According to GGA-PBE, CuInO2 [R3m] (+0.75% uniaxial strain along [11-20]) has a unit-cell parameter a of 3.458 Å, a c lattice constant of 16.37 Å, a D_calc of 6.131 g/cm^3, a mean nearest-neighbour distance of 2.063 Å, a shortest In–neighbor distance in the first coordination shell of 2.119 Å and a longest In–X distance (X = first-shell neighbor) of 2.140 Å.